{"formula": "monoclinic ordered WS1.25Te0.75", "sg": "Cm", "case": "-2.4% (100) biaxial strain", "xc": "PBE+D3(BJ)", "longest W–neighbour distance in the first coordination sphere [Å]": 2.723, "lattice strain Δd/d_0 of the (100) planes [%]": 0.994}
{"formula": "orthorhombic ordered W0.75Mo0.25S2", "sg": "Imm2", "case": "-2% [100] uniaxial strain", "xc": "PBE+D3(BJ)", "longest W–neighbour distance in the first coordination sphere [Å]": 2.413, "⟨ε_⊥⟩ [%]": 0.332}
{"formula": "monoclinic ordered W0.75Mo0.25Te2", "sg": "Pm", "case": "4 GPa", "xc": "PBE+D3(BJ)", "longest W–neighbour distance in the first coordination sphere [Å]": 2.838, "relative volume variation [%]": -6.268}
{"formula": "monoclinic CuGaW2O8", "sg": "P2", "case": "-3% (001) biaxial strain", "xc": "GGA-PBEsol", "longest W–neighbour distance in the first coordination sphere [Å]": 2.025, "lattice strain Δd/d_0 of the (001) planes [%]": 2.636}